Computed values

[rev-vdW-DF2] reaction Ir(C2H4)2(acac)* + O* → Ir(CH3C(O)CHC(CH2)O)(C2H4)2* + OH* on Ir(100), acac: acetylacetonate (remark: this method puts whole depositions too far uphill; a bond is so stretched that an adsorbate may be little more than its pieces): reaction energy at infinite separation of the adsorbed species = -0.89 eV
[r²SCAN+rVV10//rev-vdW-DF2] Cl transfer from adsorbed CpZrCl3 to adsorbed AlCl3, giving CpZrCl2* + AlCl4*, on Al-terminated D0₂₃ ZrAl3(110) (remark: this method puts whole depositions too far uphill): reaction energy at infinite separation of the adsorbed species = -0.06 eV
[optB88-vdW//rev-vdW-DF2] formation of Rh(CH3C(O)CHC(CH2)O)(acac)* and H* from Rh(acac)2* on Rh(100), acac: acetylacetonate (remark: this method puts whole depositions too far uphill): reaction energy at infinite separation of the adsorbed species = -0.35 eV
[RPBE//rev-vdW-DF2] reaction SiIN(C(CH3)(NCH(CH3)2))(CH(CH3)2)* → SiN(C(CH3)(NCH(CH3)2))(CH(CH3)2)* + I* at the Ni/Si-terminated NiSi(010) surface, with lattice constants b < a < c (remark: not checked against measurements; the surface itself rearranges; may include a sideways shift of the top layer, which this method favours): reaction energy at infinite separation of the adsorbed species = -0.97 eV
[optB88-vdW//rev-vdW-DF2] RuCl2(CO)* dissociation into RuCl2* and CO* on the Al/Ru-terminated RuAl(110) surface (remark: this method puts whole depositions too far uphill): reaction energy at infinite separation of the adsorbed species = -0.24 eV
[RPBE//rev-vdW-DF2] step SiH2CH3* → CH3* + SiH2* on the tetragonal polymorph of MoSi2, (110) facet, Mo/Si-terminated (remark: not checked against measurements): reaction energy at infinite separation of the adsorbed species = 0.42 eV
[r²SCAN+rVV10] a-SiCN:H with 21 at.% H (modeled as Si46N32C26H28), reaction Si-H + H2 → Si-H + H2 of one molecule with one Si-H bond, at a single Si–H bond (length 1.46 Å) picked for a low-lying product, the Si attacked having 1 H, 2 N and 1 C bonded and the H leaving having 1 Si (remark: this method missed its lab check on reaction energies; the glass is a bond-switching model; this glass's gap and easiest reactions may be those of defects; an exchange, so it measures only a rearrangement of the glass): E(reacted glass) + E(gas-phase by-product) − E(pristine glass) − E(gas-phase reactant) = 0.00 eV
[r²SCAN+rVV10] (101) face of α-cristobalite (SiO2) bearing 4.9 single silanols (≡Si–OH) per square nanometre, reaction O-AlMeCl* + N2H4 → O-AlCl(NHNH2)* + CH4 (co-reactant's ligand exchange; following O-H* + AlMe2Cl → O-AlMeCl* + CH4; the grafted Al is bonded to one O and one OH of the surface), in-plane supercell area of 1.63 nm² (remark: not checked against measurements): overall reaction energy ΔE (isolated reactants → isolated products) = -0.83 eV, reaction energy from separated reactants to separated products at the most favorable site found = -1.28 eV, energy of the adsorbed products relative to the separated reactants, prior to desorption = -1.01 eV, volatile by-product desorption energy = 0.18 eV
[r²SCAN+rVV10//rev-vdW-DF2] reaction Al(CH3CH(CH2)CH3)2(acac)* → Al(CH3CH(CH2)CH3)2* + acac* on Al-terminated NiAl(100), acac: acetylacetonate (remark: this method puts whole depositions too far uphill): reaction energy at infinite separation of the adsorbed species = 0.37 eV
[r²SCAN+rVV10] a-TiO2, reaction Ti-O + HCl → Ti-Cl + H-O of one molecule with one Ti-O bond, breaking one 2.08 Å bond picked so that both TS and product lie low in energy, where the target Ti has 5 bonds to O and the outgoing O has 2 to Ti meeting at 143° (remark: this method missed its lab check on reaction energies; a learned potential made the glass; other bonds change too; the search is unsure in glasses with a metal; the molecule falls apart with no barrier; the attacked bond doesn't fully break): energy change on reaction, starting from the free gas and the gas-free glass (negative when favoured) = -0.59 eV
[HSE06-D3(BJ)//r²SCAN+rVV10] Si(100)-(2×1), with one OH and one H on each dimer, and every OH on the same side of the row, reaction O-H* + O-AlMe(OiPr)* → (O)2Al(OiPr)* + CH4 (later ligand exchange; following O-H* + AlMe2(OiPr) → O-AlMe(OiPr)* + CH4; the grafted Al is bonded to one O and one OH of the surface), 1.18 nm² cell (remark: not checked against measurements): E(separated products) − E(initial state) = -0.26 eV, ΔE_rxn to the adsorbed products, prior to product desorption = -0.41 eV, volatile by-product desorption energy = 0.15 eV
[rev-vdW-DF2] adsorbed Al(CH3)2Cl2 → adsorbed Al(CH3)2Cl + adsorbed Cl on θ-CuAl2(101) with Al/Cu termination (remark: this method puts whole depositions too far uphill): reaction energy at infinite separation of the adsorbed species = -0.36 eV